{"formula": "BaSrRuNbO6", "sg": "#216", "case": "m/n superlattice, m = 1, n = 1", "xc": "SevenNet-l3i5 (machine-learned potential)", "shear modulus (Hill average) [GPa]": 68.68, "Young's modulus (Hill average) [GPa]": 181.5, "highest zone-centre vibration of the computed cell [cm⁻¹]": 724.8, "Poisson's ratio (Hill average)": 0.321, "longitudinal speed of sound in a polycrystal [km/s]": 6.429, "transverse speed of sound in a polycrystal [km/s]": 3.298}
{"formula": "Mg-Cd-Al-Ga compound Mg2Cd4AlGa", "sg": "#12", "case": "m/n superlattice, m = 2, n = 2", "xc": "PET-OMAD-S (machine-learned potential)", "shear modulus (Hill average) [GPa]": 9.89, "Young's modulus (Hill average) [GPa]": 27.93, "Poisson's ratio (Hill average)": 0.413, "longitudinal speed of sound in a polycrystal [km/s]": 3.287, "transverse speed of sound in a polycrystal [km/s]": 1.268, "elastic Debye temperature [K]": 157.5}
{"formula": "lutetium nickel antimonide (LuNi2Sb)", "sg": "#194", "xc": "PET-OMat-S (machine-learned potential)", "shear modulus (Hill average) [GPa]": 50.92, "Young's modulus (Hill average) [GPa]": 133.3, "elastic constant C11 [GPa]": 204.2, "elastic constant C12 [GPa]": 107.8, "elastic constant C13 [GPa]": 79.87, "elastic constant C33 [GPa]": 137.3}
{"formula": "SrCaAg2AsP", "sg": "P-3m1", "case": "2 + 2 superlattice", "xc": "PBEsol", "shear modulus (Hill average) [GPa]": 35.84, "Young's modulus (Hill average) [GPa]": 90.19, "elastic constant C11 [GPa]": 144.7, "elastic constant C12 [GPa]": 61.54, "elastic constant C13 [GPa]": 30.40, "elastic constant C33 [GPa]": 72.21}
{"formula": "Hf-Mn-Fe-Ir compound Hf4MnFeIr2", "sg": "#123", "case": "m/n superlattice, m = 1, n = 1", "xc": "SevenNet-0 (machine-learned potential)", "shear modulus (Hill average) [GPa]": 14.34, "Young's modulus (Hill average) [GPa]": 41.82, "Poisson's ratio (Hill average)": 0.459, "longitudinal speed of sound in a polycrystal [km/s]": 3.529, "transverse speed of sound in a polycrystal [km/s]": 0.976, "elastic Debye temperature [K]": 129.8}
{"formula": "Pb2SeS", "sg": "#129", "case": "m/n superlattice, m = 2, n = 2", "xc": "LDA", "shear modulus (Hill average) [GPa]": 33.40, "Young's modulus (Hill average) [GPa]": 84.60, "Poisson's ratio (Hill average)": 0.267, "longitudinal speed of sound in a polycrystal [km/s]": 3.520, "transverse speed of sound in a polycrystal [km/s]": 1.986, "elastic Debye temperature [K]": 222.7}
{"formula": "Zr-Cd-In compound Zr6CdIn", "sg": "#200", "case": "m/n superlattice, m = 1, n = 1", "xc": "PET-OMAD-S (machine-learned potential)", "shear modulus (Hill average) [GPa]": 38.45, "Young's modulus (Hill average) [GPa]": 101.8, "highest zone-centre vibration of the computed cell [cm⁻¹]": 202.8, "Poisson's ratio (Hill average)": 0.324, "longitudinal speed of sound in a polycrystal [km/s]": 4.441, "transverse speed of sound in a polycrystal [km/s]": 2.265}
{"formula": "Cr6CuPt", "sg": "Pm-3", "case": "1 + 1 superlattice", "xc": "SevenNet-0 (machine-learned potential)", "shear modulus (Hill average) [GPa]": 33.52, "Young's modulus (Hill average) [GPa]": 96.07, "highest zone-centre vibration of the computed cell [cm⁻¹]": 258.5, "Poisson's ratio (Hill average)": 0.433, "longitudinal speed of sound in a polycrystal [km/s]": 5.398, "transverse speed of sound in a polycrystal [km/s]": 1.857}
{"formula": "Zr-Cu-Rh compound Zr2CuRh", "sg": "#65", "case": "m/n superlattice, m = 1, n = 1", "xc": "MACE-MPA-0 (machine-learned potential)", "shear modulus (Hill average) [GPa]": 30.97, "Young's modulus (Hill average) [GPa]": 85.81, "Poisson's ratio (Hill average)": 0.386, "longitudinal speed of sound in a polycrystal [km/s]": 4.507, "transverse speed of sound in a polycrystal [km/s]": 1.945, "elastic Debye temperature [K]": 251.1}
{"formula": "Sr2Ca2NiCo3", "sg": "Pm", "case": "2 + 2 superlattice", "xc": "MACE-MPA-0 (machine-learned potential)", "shear modulus (Hill average) [GPa]": 20.11, "Young's modulus (Hill average) [GPa]": 50.62, "Poisson's ratio (Hill average)": 0.258, "longitudinal speed of sound in a polycrystal [km/s]": 3.861, "transverse speed of sound in a polycrystal [km/s]": 2.204, "elastic Debye temperature [K]": 250.7}
{"formula": "HfZrSiGeSe8", "sg": "#3", "case": "m/n superlattice, m = 2, n = 2", "xc": "PET-OMAD-S (machine-learned potential)", "shear modulus (Hill average) [GPa]": 18.37, "Young's modulus (Hill average) [GPa]": 51.32, "Poisson's ratio (Hill average)": 0.397, "longitudinal speed of sound in a polycrystal [km/s]": 4.118, "transverse speed of sound in a polycrystal [km/s]": 1.702, "elastic Debye temperature [K]": 205.0}
{"formula": "MgCdCo2Ni2In2", "sg": "#115", "case": "m/n superlattice, m = 1, n = 1", "xc": "PET-OMat-S (machine-learned potential)", "shear modulus (Hill average) [GPa]": 42.15, "Young's modulus (Hill average) [GPa]": 112.4, "Poisson's ratio (Hill average)": 0.333, "longitudinal speed of sound in a polycrystal [km/s]": 4.483, "transverse speed of sound in a polycrystal [km/s]": 2.243, "elastic Debye temperature [K]": 304.4}